DFT results

Calculations on NbTaScYO₈ (space group P2) with DFT (PBE) (remark: doubtful: it includes the strain energy of another functional's geometry) yield a ΔH_mix relative to YScTa₂O₈ (P2) and YScNb₂O₈ (P2) of -3.736 meV atom⁻¹.